Computed values

Task: estimate the r²SCAN result for Sr2Rh4InAs3 (P-4m2).
Answer: density of states within about 0.4 eV of the Fermi level 0.566 states/eV per atom

Task: estimate the BEEF-vdW result for the point defect V_{Si}^{0} in titanium monosilicide (TiSi) (Cmcm, #63) (24-atom supercell).
Answer: density of states within about 0.4 eV of the Fermi level 0.622 states/eV per atom

Q: What does PBEsol give for the point defect Sc_{Ni}^{0} in ScZrNi2 (Fm-3m, #225) (32-atom supercell)?
A: The density of states within about 0.4 eV of the Fermi level is 0.995 states/eV per atom.

Q: What does HSE06 give for neutral antisite Re on the S sublattice (site 2 of 4) in ReNb₂TaS₈ (No. 44) (24-atom cell)?
A: The density of states within about 0.4 eV of the Fermi level is 0.207 states/eV per atom.